{"formula": "PdZr2Ge2", "sg": "P4/mbm", "case": "point defect v(Ge)^0, relative to the pure elements, supercell of 30 atoms", "xc": "HSE06", "remark": "doubtful: it includes the strain energy of another functional's geometry", "formation energy [eV]": 2.56}